Computed values

r²SCAN+rVV10 run on CuAu-ordered InGaSb2 (space group P-4m2) finished: density = 5.63 g/cm³, energy above competing phases = 18 meV/atom, cohesive energy = 2.99 eV/atom
r²SCAN run on Rh5Si4(20-1) slab (space group P2_1/m, no. 11) finished: surface energy = 1.95 J/m2
r²SCAN run on Ni24Ru3OsZn4 (space group P4/mmm) finished: formation energy = -0.02 eV/atom
r²SCAN run on Pt2Ga3 (space group P-3m1), (01-14) surface finished: surface energy = 0.91 J/m2